We ran DFT-LDA on the orthorhombic nickel monosilicide(100) surface (Pnma, No. 62) (7.6 Å thick) (remark: doubtful: it includes the strain energy of another functional's geometry) and found that its surface energy is 2.65 J/m2.

When the Nb2CN(10-10) surface (P-3m1, No. 164) (10.4 Å thick) is calculated with SevenNet-l3i5 (machine-learned potential), the surface energy is 2.16 J/m2.

When the (001) surface of InGaS3 (C2/m) (14.0 Å film) is calculated with DFT-LDA (remark: doubtful: it includes the strain energy of another functional's geometry), the surface energy is 0.90 J/m2.

We ran GGA-PBEsol on the (010) surface of PtPdTe4 (P21/c) (9.9 Å film) and found that its surface energy is 0.42 J/m2.

When the rock-salt scandium monophosphide(110) surface (9.3 Å thick) is calculated with DFT-LDA (remark: doubtful: it includes the strain energy of another functional's geometry), the surface energy is 1.90 J/m2.

When the InScO3(0001) surface (R-3, No. 148) (14.4 Å thick) is calculated with GGA-PBEsol, the surface energy is 1.23 J/m2.

We ran GGA-PBEsol on the (110) surface of Cs (Fm-3m) (16.1 Å film) and found that its surface energy is 0.08 J/m2.

We ran GGA-PBEsol on the hexagonal cadmium(II) telluride(10-10) surface (P6_3mc, No. 186) (3.9 Å thick) (remark: doubtful: it includes the strain energy of another functional's geometry) and found that its surface energy is 0.22 J/m2.

We ran GGA-PBEsol on the RbCs5Cl6(10-10) surface (P-3m1, No. 164) (4.2 Å thick) and found that its surface energy is 0.21 J/m2.

We ran MACE-MPA-0 (machine-learned potential) on the ZnMgO2(11-20) surface (R-3m, No. 166) (7.6 Å thick) and found that its surface energy is 1.72 J/m2.

We ran SCAN on the (100) surface of CaMgH4 (P21/m) (17.3 Å film) (remark: doubtful: it includes the strain energy of another functional's geometry) and found that its surface energy is 0.83 J/m2.

We ran GGA-PBEsol on the Mg2Au3(0001) surface (P-3m1, No. 164) (11.2 Å thick) and found that its surface energy is 0.78 J/m2.

When the Ga6PAs5(010) surface (Cm, No. 8) (12.1 Å thick) is calculated with DFT-LDA (remark: doubtful: it includes the strain energy of another functional's geometry), the surface energy is 0.81 J/m2.

We ran GGA-PBE on the (100) surface of Sr4As2O (I4/mmm) (4.9 Å film) and found that its surface energy is 0.53 J/m2.

We ran DFT-LDA on the CoMnSi(100) surface (Pnma, No. 62) (5.6 Å thick) (remark: doubtful: it includes the strain energy of another functional's geometry) and found that its surface energy is 2.76 J/m2.

When the PdLi(11-20) surface (P-6m2, No. 187) (9.6 Å thick) is calculated with GGA-PBEsol, the surface energy is 1.33 J/m2.

We ran PET-OMat-S (machine-learned potential) on the TaVO4(100) surface (Cmmm, No. 65) (9.8 Å thick) and found that its surface energy is 1.45 J/m2.

When the (001) surface of RhSn (P213) (7.7 Å film) is calculated with GGA-PBE (remark: doubtful: it includes the strain energy of another functional's geometry), the surface energy is 0.87 J/m2.

When the Cd2P3I(001) surface (C2/c, No. 15) (14.7 Å thick) is calculated with revPBE (remark: doubtful: it includes the strain energy of another functional's geometry), the surface energy is 0.58 J/m2.

When the NbTaCN(010) surface (Cm, No. 8) (4.5 Å thick) is calculated with r²SCAN (remark: doubtful: it includes the strain energy of another functional's geometry), the surface energy is 3.00 J/m2.

When the (010) surface of Fe2CoPt (Immm) (8.5 Å film) is calculated with PET-OMat-S (machine-learned potential), the surface energy is 1.89 J/m2.

When the ZrGeSi(110) surface (F222, No. 22) (6.6 Å thick) is calculated with PET-OMat-S (machine-learned potential), the surface energy is 1.72 J/m2.

When the InBP2(11-20) surface (P3m1, No. 156) (3.7 Å thick) is calculated with PBE+D3(BJ) (remark: doubtful: it includes the strain energy of another functional's geometry), the surface energy is 0.31 J/m2.

When the Sn2La(100) surface (Cmmm, No. 65) (4.5 Å thick) is calculated with GGA-PBEsol, the surface energy is 0.95 J/m2.

When the β-trisilicon tetranitride(0001) surface (7.3 Å thick) is calculated with r²SCAN+D3(BJ) (remark: doubtful: it includes the strain energy of another functional's geometry), the surface energy is 3.23 J/m2. In the lab, Si3N4 (phase not stated) shows a mean surface energy of 1.8 J/m² (powder, clean, not oxidised).

When the Al3Ga2ScN6(010) surface (C2/m, No. 12) (4.5 Å thick) is calculated with MACE-MPA-0+D3(BJ) (machine-learned potential), the surface energy is 2.86 J/m2.

We ran GGA-PBE on the (001) surface of Nb (Im-3m) (13.2 Å film) and found that its surface energy is 2.30 J/m2. In the lab, Nb (Im-3m) shows a mean surface energy of 2.1 J/m² (high temperature, near melting point).

We ran GGA-PBEsol on the diaspore-type HGaO2(010) surface (6.0 Å thick) and found that its surface energy is 1.13 J/m2.

When the In3PAsSb(100) surface (Imm2, No. 44) (8.9 Å thick) is calculated with SevenNet-0 (machine-learned potential), the surface energy is 0.36 J/m2.

We ran GGA-PBEsol on the zinc germanium dinitride(11-20) surface (R3m, No. 160) (9.5 Å thick) and found that its surface energy is 1.32 J/m2.

We ran GGA-PBE on the In5N4As(100) surface (Imm2, No. 44) (7.3 Å thick) and found that its surface energy is 0.82 J/m2.

When the ZnCdSeTe(11-20) surface (R3m, No. 160) (10.5 Å thick) is calculated with DFT-LDA, the surface energy is 0.27 J/m2.